Q: What does HSE give for Ca₇K₂ (Cmcm, no. 63)?
A: The computed electronic band gap is 0.00 eV.

Task: estimate the r²SCAN result for C₂N₂NaW₃ (R3m, no. 160).
Answer: formation energy from the elements -0.35 eV/atom

Q: What does r²SCAN give for a neutral O vacancy in Sr8MgAl3Nb4O24 (P4/m)?
A: The vacancy-induced change in total magnetic moment is 0.00 Bohr magnetons.

Q: What does HSE give for Cu₁₂Ge₆PbSe₂₄Zn₅ (C2, no. 5)?
A: The atomic volume is 22.6 Å^3/atom.